Computed values

When CNH2 on the Ni/Si-terminated NiSi(010) surface (b < a < c setting) is calculated with r2SCAN+rVV10//rev-vdW-DF2 (remark: the same calculation in rev-vdW-DF2 missed its lab check), the energy of formation from CH4(g), NH3(g) and H2(g) is 1.18 eV.
When adsorbed cyclo-C(CH2CH3)CH2CH2CHCH on the (110) surface of molybdenum is calculated with rev-vdW-DF2, the minimum bond length from adsorbed-species carbon to surface molybdenum is 2.23 Å, the minimum bond length from adsorbed-species hydrogen to surface molybdenum is 2.01 Å, the d_max(C-C) within the adsorbate is 1.54 Å and the adsorbate C–H bond length is 1.17 Å.
We ran r2SCAN-D4//ωB97X-D3(BJ) on the gas-phase dissociative ionization e⁻ + AlMe2(iPr) → AlMe2 + iPr⁺ + 2 e⁻ (remark: not checked against measurements) and found that its thermochemical threshold at 0 K is 10.15 eV.
We ran r2SCAN+rVV10//rev-vdW-DF2 on the reaction Rh(EtCp)(chd)* + O* → Rh(chd)* + cyclo[C(CH2CH3)(O)CHCHCHCH]* on Rh(111) (chd: 1,3-cyclohexadiene) (remark: the same calculation in rev-vdW-DF2 missed its lab check; the path may rise further; a lower path, on which other bonds change too, may exist; only an estimate, as no saddle converged; the slab's lower magnetic state isn't used) and found that its activation energy Ea (reference: reactants adsorbed separately) is 0.82 eV.
We ran ωB97X-D3(BJ) on the gas-phase reaction Ru(C2H5)Cp(CO)2 + SiH(NH2)3 → RuHCp(CO)2 + Si(NH2)3(CH2CH3) (second reactant: a molecular model of a hydride on nitride; surface modeled: silicon nitride) and found that its length of the first reactant's ruthenium–carbon bond undergoing reaction is 2.13 Å, its MBO(Ru–C) for the reacting bond in the first reactant is 0.91, its atomic charge of Ru in the first reactant from Hirshfeld population analysis is 0.33 e, its r(Si-H) for the reacting bond of reactant 2 is 1.49 Å, its Mayer's bond order for the reacting silicon-hydrogen bond in the second-listed reactant is 0.95 and its charge on the silicon centre in the second reactant by Hirshfeld partitioning is 0.42 e.
When conversion of surface-bound cyclo[C(CHCH)CHCHCHCHCH] to cyclo[C(CHCH)CCHCHCHCH] by O adatoms, with OH* as co-product, on Ru(10-15) is calculated with optB88-vdW//rev-vdW-DF2 (remark: the same calculation in rev-vdW-DF2 missed its lab check), the activation energy Ea (reference: reactants adsorbed separately) is 1.78 eV.
When outward diffusion of O at the Ni-terminated δ-Ni2Si(100) surface (axes b < a < c, the most weakly bound atom of an adsorbed layer of 5.7 O atoms/nm² (3 per cell), with the others left on the surface, from its most stable site 2.15 to 4.3 Å deep to that up to 2.15 Å deep) is calculated with RPBE on rescaled rev-vdW-DF2 geometries (remark: not checked against measurements; a whole plane shifted sideways, so it may depend on the slab's size), the energy barrier for the entire pathway, neglecting zero-point vibrational energy is 1.06 eV.
We ran r2SCAN+rVV10 on CH4 on GaN(0001) where each top Ga atom carries either NH2 (three in four) or NH3 (one in four) (associative (non-dissociative) adsorption at 0.95 nm⁻²) (remark: not checked against measurements; the slab has an unscreened polarization field) and found that its adsorbate binding energy Eb (more negative = stronger binding) is -0.14 eV.
We ran r2SCAN+rVV10 on one Kr atom in amorphous-phase Al2O3 (transition-state structure in the ring of 5 Al and 5 O forming one cell's limiting constriction, whose centre lies 1.22 Å from the nearest atom of the undistorted network, shortest contact 2.44 Å from guest Kr to host O) (remark: a learned potential made the glass; bonds of the glass change) and found that its highest harmonic normal-mode frequency of the gas species with the glass network fixed is 270 1/cm and its 2nd highest harmonic eigenfrequency of the guest with the glass immobilised is 170 1/cm.
We ran HSE06 on substitutional Be on the In site in cubic indium monoarsenide (#216) (charge state -1) and found that its Be self-force constant (same in all directions) is 5.6 eV/Å².
We ran PBE0-D3(BJ) on the gas-phase reaction Ir(thd)(chd) → Ir(chd) + thd (chd: 1,3-cyclohexadiene, thd: 2,2,6,6-tetramethyl-3,5-heptanedionato) and found that its length of the Ir-O bond to the dissociating ligand before dissociation is 2.022 Å, its Σ(Wiberg-Mayer bond orders) to the leaving ligand is 0.78, its atoms-in-molecules (AIM) charge on the leaving ligand in the reactant is -0.62 e and its De to unrelaxed fragments is 593 kJ mol⁻¹.
We ran ωB97M(2)//PBE0-D3(BJ) on the gas-phase reaction SiMe3(OMe) + NH3 → SiMe3(NH2) + MeOH (remark: not checked against measurements) and found that its ΔH_rxn at 298 K is 50.6 kJ mol⁻¹.
We ran r²SCAN on K_i in a-Si:H ([H] = 10 at.%) (charge state q = +1, arithmetic mean over cells) (remark: not checked against measurements; a learned potential made the glass; charge or spin leaves the guest in some cells; a saddle is unconfirmed; a lower path may be missing) and found that its migration barrier over 10 Å from the lowest-energy site is 3.55 eV.
We ran PBEsol on a single Mo adatom on Ta(110) with Co in a quarter of its top layer (remark: the same calculation in r2SCAN+rVV10 missed its lab check on metal adatoms; the adatom is metastable, as it's lower once it enters or rearranges the surface; the added element's arrangement is assumed) and found that its Ead, free-atom reference (negative for exothermic adsorption) is -6.211 eV.
We ran B2GP-PLYP-D3(BJ)//ωB97X-D3(BJ) on the gas-phase dissociative electron attachment e⁻ + Bi(NMe2)2 → Bi(NMe2) + NMe2⁻ (remark: not checked against measurements; a ground state's spin is unsure) and found that its thermochemical threshold at 0 K is 1.01 eV.
We ran RPBE on rev-vdW-DF2 geometries on one sodium atom on an unsupported, defect-free monolayer of 1H-TaS2 (remark: not checked against measurements) and found that its through-plane migration barrier across the sheet from the landing site is 5.59 eV.
We ran PBE0-D3(BJ)//ωB97X-D3(BJ) on the gas-phase electron-impact dissociative ionization e + Rh(NH2)(OAc)2 → Rh(OAc)2⁺ + NH2 + 2e (remark: not checked against measurements; a ground state's spin is unsure) and found that its thermochemical threshold at 0 K is 10.34 eV.
We ran scalar-relativistic MP2 on a two-atom system of uncharged F and Zr in free space (vs. Ecm, classical scattering on the repulsive part of V(r), lowest state found) (remark: not checked against measurements) and found that its diffusion cross section at 100 eV is 2.70 Å², its diffusion cross section at 300 eV is 1.66 Å² and its diffusion cross section at 1000 eV is 0.841 Å².
We ran optB88-vdW//rev-vdW-DF2 on the reaction Si2H6* → SiH3SiH2* + H* on Si-terminated CoSi2(111) precovered with 6.3 CH2CHCH2 per nm² (1.12 nm² cell) (remark: the same calculation in rev-vdW-DF2 missed its lab check on clean surfaces' barriers; the surface itself rearranges; the layer rearranges into a higher form than its reference, and a lower one may exist; the search may have missed a lower arrangement of the layer; the barrier may be too low, as DFT didn't follow the whole path; a lower path may have been missed) and found that its transition-state energy relative to the separately adsorbed products is 1.20 eV.
When the gas-phase electron-impact dissociative ionization e + CoI(CO) → Co(CO)⁺ + I + 2e is calculated with r2SCAN-D4//ωB97X-D3(BJ) (remark: not checked against measurements), the thermochemical threshold at 0 K is 10.74 eV.
We ran HSE06-D3(BJ)//r2SCAN+rVV10 on the reaction [C5H9O2]* + MoO2Cl2 → Cl* + [C5H9O2]MoO2Cl at a full inhibitor layer of pivalic acid (bound by tBuCOOH + NH2* → C5H9O2* + NH3; 3.4 per nm²) on amorphous Si3N4 with surface densities of 4.3 NH2 and 4.3 NH per nm² (slab cell with a surface area of 1.16 nm²) (remark: not checked against measurements; a higher saddle may lie on the way; an unconfirmed saddle; its edge-sharing tetrahedra may be unusually reactive; one patch of a glass that a learned potential made; the slab has a lower form) and found that its apparent barrier (transition state vs. separated reactants) is 1.89 eV and its ETS − EIS, with the adsorbed state as initial state (IS) is 2.29 eV.
We ran DD-RSH-CAM on interstitial N in B4C (Cm) (remark: a lower state may be missing; this method missed its lab check) and found that its acceptor ionization energy (0/−1) is 1.30 eV and its E_CBM - E(0/−1) is 2.72 eV.
We ran r2SCAN+rVV10 on monoclinic P21/c HfO2 with 3.12% cation-site Sr doping and 1.56% of O sites vacant for charge compensation (epitaxial constraint: polar phase (001), biaxial strain -3%, orientation of lowest energy for this phase, 1 SQS, Hf31SrO63) and found that its average Bader charge of Sr is 1.58 e, its average Bader charge of Hf is 2.71 e and its average Bader charge of O is -1.36 e.
When Al(N(CH3)2)F2 adsorbed on Al/Ni-terminated NiAl(110) is calculated with r2SCAN+rVV10//rev-vdW-DF2 (remark: the same calculation in rev-vdW-DF2 missed its lab check), the adsorption energy ΔE_ads (exothermic negative) is -2.60 eV and the energy of formation from Al(s), CH4(g), NH3(g), HF(g) and H2(g) is -3.39 eV.
When an O atom (bonded to 2 In and 1 Ga; 2.57 Å from the defect) at an O vacancy holding one H (charge +1; as H on metal; the missing O was bonded to 4 In; nearest metals In at 2.1 Å, In at 2.2 Å, In at 2.3 Å, Ga at 3.3 Å and In at 3.6 Å) in amorphous In-Ga-O with In:Ga = 1:2 is calculated with r²SCAN (remark: such values missed their lab check; a learned potential made the glass), the C_Q (e²qQ/h) of ¹⁷O is 4.13 MHz and the η (EFG) is 0.57.
We ran r2SCAN+rVV10//rev-vdW-DF2 on the surface reaction AlH(CH3)2I* → AlH(CH3)2* + I* on the Al-terminated γ-TiAl(110) surface (remark: the same calculation in rev-vdW-DF2 missed its lab check; an adsorbate has partly split; only an estimate, as no saddle converged; the slab's lower magnetic state isn't used) and found that its energy barrier for the surface reaction from the adsorbed initial state is 0.24 eV.
When the reaction Sb (adatom) + Ge (top layer) → Sb (top layer) + Ge (adatom) (an adatom's exchange into the top layer) on clean germanium (001) surface with a 2×1 reconstruction (lateral cell area of 2.56 nm²) is calculated with r2SCAN+rVV10, the zero-point correction to the activation barrier is -0.02 eV and the change in the calculated reaction energy on including ZPE is 0.00 eV.
When the SiI3CH3 adsorbate on the Si termination of TiSi(210) (axis convention b < c < a) is calculated with rev-vdW-DF2 (remark: an adsorbate has partly split; some starts fell apart, so it may be short-lived), the minimum Si(ads)-Si(surf) bond distance is 2.44 Å, the minimum bond length from adsorbed-species iodine to surface titanium is 2.86 Å, the minimum bond length from adsorbed-species iodine to surface silicon is 3.13 Å, the adsorbate C–H bond length is 1.10 Å, the adsorbate C–Si bond length is 1.90 Å and the longest Si-I bond length in the adsorbate is 2.97 Å.
When gaseous Ti(NEt2)⁻ (anion of: (diethylamido)titanium) is calculated with ωB97M-V//ωB97X-D3(BJ), the spin multiplicity of the ground state is 3.
When 3R-type bilayer BN with stacking sequence Ab-Bc (in-plane lattice strained +2% along both axes, site letters run upward, cations lowercase and anions uppercase) is calculated with r2SCAN+rVV10 (remark: not checked against measurements), the interlayer distance between facing atomic planes is 3.294 Å, the electrostatic potential step Δφ across the slab (vacuum above minus below) is 127.4 mV, the interlayer shear mode of rigid layers is 37.2 1/cm, the layer-breathing mode (LBM) frequency for rigid layers is 87.4 1/cm, the ⟨φ⟩_top − ⟨φ⟩_bottom (layer averages of the electrostatic potential at the atoms) is 124.2 mV and the net number of electrons transferred per unit area from the lower layer to the upper layer is -3.29 ×10¹² cm⁻².
When C on Si's site next to Sb on Si's site in diamond cubic Si (Fd-3m) (charge 0, spin 1/2, about C3v symmetry, nucleus: Si with 1 C at 1.94 Å and 3 Si at 2.36 to 2.41 Å, 1.94 Å from the atom with the most spin, mean of 3 alike) is calculated with DD-PBE0 on HSE06 geometries, the atomic spin population (Voronoi partitioning) is 0.014 electrons.
We ran DD-RSH-CAM on substitutional B on the Se site in monoclinic diarsenic triselenide (site 4e (2 × As, mean bond length 2.41 Å)) (remark: a lower state may be missing) and found that its most positive stable charge is 1 e and its lowest thermodynamically stable charge state is -1 e.